DFT results

Formula	Space group	Case	Theory	Remark	Result	measured
(010)-oriented Ta2O5 surface	Pmmn	film thickness 6.5 Å	GGA-PBEsol	-	surface energy σ 0.78 J/m²	-
GaInSSe	P-6m2	neutral Se_S, 32-atom cell, μi = μi(pure element)	PBE+D3(BJ)	-	defect formation energy 0.21 eV	-
NiAgCu2	P21/m	-	r²SCAN	-	density of states within about 0.4 eV of the Fermi energy 0.569 states/eV per atom	-
Bi2Sb2Se3STe2	Pm	-	PBE+D3(BJ)	-	hole effective mass (harmonic mean over directions) 0.178 mₑ; BiSbSe2Te–BiSbS2Te mixing energy (P2/m endmembers as reference) 0.983 meV per atom	-
(001)-oriented AlLiO2 surface	P41212	film thickness 14.1 Å	LDA	doubtful: it includes the strain energy of another functional's geometry	surface energy σ 1.84 J/m²	-
MnPSe3	C2/m	-	rVV10	not the ground state	E_form -0.19 eV per atom	-
GeSb2Te4	R3m	-	HSE	-	theoretical Eg^dir 0.466 eV	-
ReMoS3Se	P3m1	P_Se, -3% biaxial strain in the (0001) plane, 1/4 doping	LDA	-	density of states within about 0.4 eV of the Fermi energy 0.226 states/eV per atom	-
TaWN2	Pmc21	C substituting for N (next to 4 Ta and 2 W), 25% C	AM05	-	density of states within about 0.4 eV of the Fermi energy 0.244 states/eV per atom	-
Si2CGe	I-42d	-	GGA-PBEsol	-	atomic volume 14.9 A^3/atom	-
(100)-oriented B27 TiSi surface	-	film thickness 9.8 Å	rev-vdW-DF2	-	work function φ 3.10 eV	-
GaLi2PTe	P4/mmm	Si_Ga, 12.5% Si doping	GGA-PBE	doubtful	density of states within about 0.4 eV of the Fermi energy 0.280 states/eV per atom	-
Ni3Mg2P	R-3m	neutral V_P, 24-atom cell, μi = μi(pure element)	PET-OMAD-S (machine-learned potential)	-	defect formation energy 3.13 eV	-
ordered Mg0.5Zn0.5O	R-3m	-	PBE+D3(BJ)	-	theoretical band gap Eg 2.39 eV	Mg0.5Zn0.5O (alloy): band gap 4.5 eV (film)
tetragonal KHF2	-	Ca_K, 1/8 substitution	LDA	-	theoretical maximum gap around the Fermi energy 7.043 eV; theoretical electronic gap between occupied and empty levels 0.000 eV	-
Nb2ZrHfO8	Pm	-	GGA-PBEsol	-	average distance from Nb to its 7 nearest neighbors 2.106 Å	-